DFT results

Compound & System & Functional & Li–As distance to the 4 nearest As neighbors [angstrom] & Radial force constant k_r between Li and each of its 4 nearest As neighbours [eV/Å²] & Li–In distance to the 6 nearest In neighbors [angstrom] & Radial force constant k_r between Li and each of its 6 nearest In neighbours [eV/Å²] \\
\hline
indium arsenide & Li_i, defect charge of +1 & HSE & 2.64 & 1.1 & 3.12 & 0.8 \\